First-principles data

## Ru (Fm-3m), in uniaxial strain normal to (111), lateral lattice held
r2SCAN results
remark: run without spin, though a magnetic state lies lower at the highest stress; past the first instability in r2SCAN
bond length d of the most stretched Ru–Ru pair at a tensile strain of 6%: 2.784 Å
bond length d of the most stretched Ru–Ru pair at a tensile strain of 9%: 2.839 Å
bond length d of the most stretched Ru–Ru pair at a tensile strain of 12%: 2.894 Å
bond length d of the most stretched Ru–Ru pair at a tensile strain of 15%: 2.950 Å
bond length d of the most stretched Ru–Ru pair at a tensile strain of 18%: 3.006 Å
bond length d of the most stretched Ru–Ru pair at a tensile strain of 21%: 3.062 Å